With HSE06, we obtain for a (11-20)-oriented trigonal SrAu<sub>2</sub>Ga<sub>2</sub>Sn surface [No. 164] (9.0 Å thin film) (remark: doubtful: it includes the strain energy of another functional's geometry) an E<sub>surf</sub> of 0.61 J/m^2.

With r²SCAN+SOC, we obtain for a (10-10)-oriented rhombohedral Sc<sub>4</sub>Au<sub>3</sub>Ge surface [No. 166] (4.1 Å thin film) a DOS near E<sub>F</sub> (about ±0.2 eV) of 0.792 states/eV per atom.